{"compound": "Si3H8 adsorbed on a silicon-terminated NbSi2(10-12) slab precovered with 6.5 bromine atoms per nm²", "system": "in-plane cell area 1.53 nm²", "method": "rev-vdW-DF2", "remark": "a rough estimate, and no saddle", "energy cost of forcing the molecule through the layer, with respect to the gas [eV]": 0.70}